Crystal & Symmetry & System & Method & Remark & Result \\
\hline
Cu2Ni2Co & R3m, No. 160 & biaxially strained by -1.5% in the (0001) plane & EAM (force field) & - & E(ε) − E(0) 5.824 meV per atom; mean in-plane stress (negative in compression) -5.749 GPa \\
TiZrBa2O6 & Pmm2, No. 25 & biaxially strained by -2.25% in the (001) plane & AM05 & doubtful: it includes the strain energy of another functional's geometry & E(ε) − E(0) 3.481 meV per atom \\
AlCu2Ti3 & Pmmn, No. 59 & uniaxially strained by +2.4% along [010] & EAM (force field) & doubtful: it relaxed to a cell whose proportions differ from the given one's by over 8% & E(ε) − E(0) 0.756 meV per atom; σ (uniaxial, tension positive) 0.589 GPa \\
Sn2Cu3Ni3 & Pm, No. 6 & uniaxially strained by -3% along [100] & MACE-MPA-0 (machine-learned potential) & - & E(ε) − E(0) 3.799 meV per atom; σ (uniaxial, tension positive) -2.789 GPa \\